Simulation summary

| Formula | Symmetry | System | Functional | Calculated lowest direct bandgap [eV] | experiment |
|---|---|---|---|---|---|
| Mg₅S₄Se | No. 8 | - | DFT (PBEsol) | 2.897 | - |
| CdZn₂S₃ | No. 44 | -0.5% biaxial strain in the (100) plane | PBE+D3(BJ) | 1.573 | - |
| tetragonal BaTiO3 | P4mm | - | HSEsol | 3.619 | smallest direct gap = 3.13 eV (tetragonal, single crystal, 298 K, from k^2 extrapolation, optical absorption edge) |
| SiGe | C2/c | at 1 GPa | DFT (PBEsol) | 0.577 | - |